{"compound": "B2 Fe1 Rh5 Sc2", "space_group": "P4/mbm", "system": "Co-for-Rh substitution (14-fold site), 1/20 substitution", "method": "GGA-PBEsol", "density of states within about 0.4 eV of the Fermi level [states/eV per atom]": 0.470, "spin polarisation near the Fermi level [%]": -19.04, "net spin moment of the cell [μB]": 17.21, "largest spin moment on one atom [μB]": 3.179}
{"compound": "In1 Nb1 O4(001) surface", "space_group": "C2/m", "system": "13.3 Å slab", "method": "r2SCAN+rVV10", "ionization energy [eV]": 8.60}
{"compound": "Sr5Nb3VO15", "space_group": "P3m1", "method": "r²SCAN", "volume [Å³ per atom]": 13.0}
{"compound": "Ir1 V3 Zr2", "space_group": "P63/mmc", "system": "neutral vanadium on the Ir site, calculated in a cell of 36 atoms", "method": "r²SCAN", "mean outward shift of the defect site's first shell of neighbours [Å]": -0.012, "largest shift of a host atom [Å]": 0.017}
{"compound": "cubic Cu3N", "system": "Ti-for-Cu substitution, 1/24 substitution", "method": "DFT-LDA", "remark": "doubtful", "net spin moment of the cell [μB]": 0.200, "largest spin moment on one atom [μB]": 0.126}
{"compound": "Ca2 O4 Ti1", "space_group": "Fddd", "system": "neutral Ca vacancy, calculated in a cell of 28 atoms", "method": "vdW-DF2", "net spin moment of the cell [μB]": 2, "largest spin moment on one atom [μB]": 0.361}
{"compound": "CaAl2Se4", "space_group": "I422", "method": "r²SCAN", "electron effective mass [electron masses]": 0.41}
{"compound": "Sr4TaTi3O12", "space_group": "Im-3m", "system": "neutral B interstitial, 40-atom cell", "method": "r²SCAN", "largest shift of a host atom [Å]": 0.394}